PBEsol + Kubo-Greenwood gives randomly placed Co vacancies in cobalt silicide (Co2Si) (No. 62) (defect concentration 9% on the Co sublattice, 6.2 per 100 sites overall, FM starting configuration, frozen lattice, orientationally averaged) (remark: may be somewhat high, as the method gives the perfect crystal a resistivity too; unreliable and perhaps mostly an artifact, as the method gives even the perfect crystal a sizable resistivity; the host has few or slow carriers, so it may be off severalfold; any ferromagnetism of this host is weak, and may not be real) a spin-up residual resistivity (spin parallel to the initial moments) of 260 uOhm cm and a residual electrical resistivity of the down-spin subband alone (initial moments taken as spin up) of 310 uOhm cm.